DFT results

Task: estimate the r2SCAN result for a regular Al-O bond near the interface of Al2O3 on As-terminated In0.5Ga0.5As(001) (1.0 Å into the amorphous Al2O3 from interface 1, the upper As-terminated (001) face of In0.5Ga0.5As against Al2O3, total charge 0, reaction: Al-O + NH3 → Al-NH2 + H-O) (remark: one path at one site in one model; the bonds that change differ from those named; an end point may not be fully relaxed; not checked against measurements).
Answer: energy of the initial state with respect to the neutral site plus free NH$_3$ -0.55 eV and TS energy referenced to the separated reactants, neutral site and gas-phase NH$_3$ 2.29 eV